Simulation summary

Formula  Space group  Case  Theory  Remark  Result
TiN  #225  ordered substitutional alloy with Fe occupying 1/8 of the Ti sites, neutral Ti7FeN8 cell of symmetry Fm-3m, in tension along [100], other stresses relaxed  r2SCAN  -  magnetic moment (per 16-atom cell, at 12.5% tensile strain) 3.36 μB; magnetic moment (per 16-atom cell, at 15% tensile strain) 3.29 μB; magnetic moment (per 16-atom cell, at 17.5% tensile strain) 3.21 μB; magnetic moment (per 16-atom cell, at 20% tensile strain) 3.22 μB
amorphous mixed oxide of indium, gallium and zinc in the atomic proportions 1:2:1  -  Zn atom (bonded to 5 O; 3.45 Å from the defect) at an O vacancy (charge +2; the missing O was bonded to 1 In and 2 Ga; nearest metals Ga at 2.0 Å, In at 2.4 Å, Ga at 3.0 Å, Ga at 3.1 Å and Ga at 3.2 Å)  r2SCAN  not checked against measurements; a learned potential made the glass; without the cell's charged background, about 0.2 eV higher per unit of positive charge; with the core hole its sign may differ  initial-state Zn 1s binding-energy shift (relative to its element's mean in the defect-free film) -0.53 eV; initial-state Zn 1s binding-energy shift (relative to the same atom without the defect) -0.23 eV